Compound  Symmetry  Method  Result
Cs3Tl3VBr8  R-3m  r2SCAN+U+rVV10  atomic volume 41 A^3/atom
Co1 F5 Ru1  C2/c  HSE  calculated energy band gap 2.6 eV
Gd1 Ni5 Si3  Pnma  r²SCAN  atomic volume 13 A^3/atom
Ge1 P2 Sc6 Se3  C2/m  r²SCAN  G-modulus 61.0 GPa; modulus of elasticity 149 GPa; Poisson ratio (ν) 0.22; volumetric mass density 4.43 g/cm3; incompressibility K 89.7 GPa; universal anisotropy 0.34
Au2 Ca3 P4 Zn2  P-3m1  r²SCAN  atomic volume 20 A^3/atom
rubidium hexafluoroantimonate  R-3  r²SCAN  mean atoms-in-molecules (AIM) basin volume for Rb 25.6 Å³; mean atoms-in-molecules (AIM) basin volume for Sb 8.1 Å³; mean atoms-in-molecules (AIM) basin volume for F 15.9 Å³
As1 Te2  C2/m  r2SCAN+rVV10  mean atoms-in-molecules (AIM) basin volume for As 21.4 Å³; mean atoms-in-molecules (AIM) basin volume for Te 33.5 Å³
Ba2 Fe1 O6 Os1  R-3m  r2SCAN+U  m_e* in the ab plane 2.3 m_e; m_e*[001] 15 m_e
Mg3 Pd12 Ta1  P4/mmm  r²SCAN  density of states at the Fermi energy including spin-orbit interaction 0.82 per eV per atom
S6 Te1 Ti2  C2/m  r2SCAN+rVV10  mean atoms-in-molecules (AIM) basin volume for Ti 8.9 Å³; mean atoms-in-molecules (AIM) basin volume for Te 18.0 Å³; mean atoms-in-molecules (AIM) basin volume for S 26.5 Å³
Br1 Li1 O3  P21  r²SCAN  E_g (r2SCAN, no SOC) 5.26 eV
Ag1 Cu3  Pmmm  r²SCAN  ω_p 8.33 eV; rms Fermi velocity ⟨v_F²⟩^(1/2) 11.1 ×10⁵ m/s; figure of merit ρ_0λ 8.06 ×10⁻¹⁶ Ω m²; ω_p,min 8.10 eV; largest principal plasma frequency 8.59 eV; resistivity × MFP along the best axis 7.71 ×10⁻¹⁶ Ω m²